Simulation summary

the reaction Al(CH3CH(CH2)CH3)F* → AlF* + CH3CH(CH2)CH3* on Al-terminated Al3Ti(110); rev-vdW-DF2 (remark: this method missed its lab check; the top lies below the separated reactants or products); ETS − EIS, with the adsorbed reactant as initial state: 0.48 eV
H-transfer step from adsorbed HCOO to the Ir(211) surface, HCOO* → CO₂* + H*; RPBE//rev-vdW-DF2 (remark: a much lower path may exist); ETS − EIS, with the adsorbed reactant as initial state: 1.01 eV
O-transfer step from adsorbed MoOBr₃ to the Mo(321) surface, MoOBr₃* → MoBr₃* + O*; rev-vdW-DF2 (remark: this method missed its lab check; further bonds break past the saddle; the top lies below the separated reactants or products); ETS − EIS, with the adsorbed reactant as initial state: 0.25 eV
the reaction CFO* → CO* + F* on Rh(211); RPBE//rev-vdW-DF2 (remark: the saddle is mainly another motion than the bond's breaking); ETS − EIS, with the adsorbed reactant as initial state: 0.27 eV
splitting of CHC(CH)OH* into co-products CHCOH* and CH* on the (111) face of nickel; RPBE//rev-vdW-DF2 (remark: the barrier may be too low, as DFT didn't follow the whole path); ETS − EIS, with the adsorbed reactant as initial state: 0.86 eV
splitting of CHNH* into co-products CH* and NH* on the (0001) face of ruthenium; r²SCAN+rVV10//rev-vdW-DF2 (remark: the same calculation in rev-vdW-DF2 missed its lab check); ETS − EIS, with the adsorbed reactant as initial state: 0.87 eV
the reaction MoO2I2* → MoOI2* + O* on Si-terminated tetragonal MoSi2(112); optB88-vdW//rev-vdW-DF2 (remark: the same calculation in rev-vdW-DF2 missed its lab check; the surface itself rearranges); ETS − EIS, with the adsorbed reactant as initial state: 0.12 eV; transition-state energy relative to the gas-phase reactant: -3.16 eV
transfer of one CH₃C(CH₂)CH₃ ligand from adsorbed Sc(CH₃C(CH₂)CH₃)Cl₂ onto the Al/Sc-terminated Al₃Sc(111) surface to leave adsorbed ScCl₂; optB88-vdW//rev-vdW-DF2 (remark: the same calculation in rev-vdW-DF2 missed its lab check; only an estimate, as no saddle converged); ETS − EIS, with the adsorbed reactant as initial state: 0.53 eV
formation of Al(CH₃CH(CH₃)O)* and one Cl adatom from Al(CH₃CH(CH₃)O)Cl* on the Al-terminated (110) surface of γ-phase TiAl; rev-vdW-DF2 (remark: this method missed its lab check); ETS − EIS, with the adsorbed reactant as initial state: 0.85 eV
CH₂CHCHC* → CHCHCHC* + H* on Al/Ir-terminated IrAl(110); r²SCAN+rVV10//rev-vdW-DF2 (remark: the same calculation in rev-vdW-DF2 missed its lab check); ETS − EIS, with the adsorbed reactant as initial state: 0.81 eV
the reaction CF2C(O)CCO* → CFC(O)CCO* + F* on Cu(111); optB88-vdW//rev-vdW-DF2 (remark: the same calculation in rev-vdW-DF2 missed its lab check); ETS − EIS, with the adsorbed reactant as initial state: 0.56 eV
Al(CH₃)₂Cl(ads) → Al(CH₃)Cl(ads) + CH₃(ads) on NiAl(110) (Al/Ni termination, Al precoverage 12.8 nm⁻²), surface cell area 0.94 nm²; optB88-vdW//rev-vdW-DF2 (remark: the same calculation in rev-vdW-DF2 missed its lab check on clean surfaces' barriers); ETS − EIS, with the adsorbed reactant as initial state: 0.16 eV; transition-state energy relative to the gas-phase reactant: -1.12 eV; transition-state destabilization relative to the clean surface, both energies referenced to the gas (positive = less stable): -0.20 eV
CH₃NH₂* → CH₂NH₂* + H* on Al/Rh-terminated RhAl(110); RPBE//rev-vdW-DF2; ETS − EIS, with the adsorbed reactant as initial state: 1.15 eV; transition-state energy relative to the gas-phase reactant: 0.67 eV
SiI₂N(C(CH₃)(NCH(CH₃)₂))(CH(CH₃)₂)* → SiIN(C(CH₃)(NCH(CH₃)₂))(CH(CH₃)₂)* + I* on Si-terminated CoSi₂(111); rev-vdW-DF2 (remark: this method missed its lab check); ETS − EIS, with the adsorbed reactant as initial state: 0.09 eV
elementary step Ta(CH₂)(CH₃)₂Cl₂(ad) → Ta(CH₃)₂Cl₂(ad) + CH₂(ad) on ε-TaN(101̄1) terminated by N atoms; rev-vdW-DF2 (remark: this method missed its lab check); ETS − EIS, with the adsorbed reactant as initial state: 0.57 eV
elementary step *PF₂ → *PF + *F on the Ni/Si-terminated (010) facet of NiSi in the cell setting with b < a < c; rev-vdW-DF2 (remark: this method missed its lab check); ETS − EIS, with the adsorbed reactant as initial state: 0.16 eV